compound; symmetry; system; method; remark; result
hydroxylated anatase TiO2(001), with 4.7 terminal OH per nm²; -; "surface Ti atom (bonded to 4 O, and to 2 F of the adsorbate; 1.6 Å below the adsorbate-free surface's top heavy atom) beside reacted NF3 (split into NO (with O from the slab, with no bond to the surface) and 3 × F (on Ti)), coverage 0.78 per nm²"; r2SCAN on r2SCAN+rVV10 geometries; "the real surface's full reconstruction is left out; other products may be lower"; "Bader atomic charge q(Ti) in the electronic ground state 2.37 e; Bader charge of Ti with the core hole (hole charge included) 2.18 e"
HfZrO4; Pc; Ti on Hf's site next to interstitial H, polar orthorhombic phase, Hf and Zr in alternate (001) planes, charge +1, atom: Ti with 7 O at 1.97 to 2.23 Å and 1 H at 2.34 Å, part of the defect; r2SCAN meta-GGA; -; ground-state q_Bader(Ti) 2.33 e
clean (100)-oriented TiN surface; -; "surface Ti atom (bonded to 5 N, and to Al of the adsorbate; 0.1 Å below the adsorbate-free surface's top heavy atom) beside the adsorbed product of the step AlMe2Cl → AlMeCl* + Me*, surface coverage 0.86 nm⁻²"; r2SCAN on r2SCAN+rVV10 geometries; "the program warned about the relaxation's electronic state; the product may have lower forms"; "Bader atomic charge q(Ti) in the electronic ground state 1.61 e; Bader charge of Ti with the core hole (hole charge included) 1.21 e"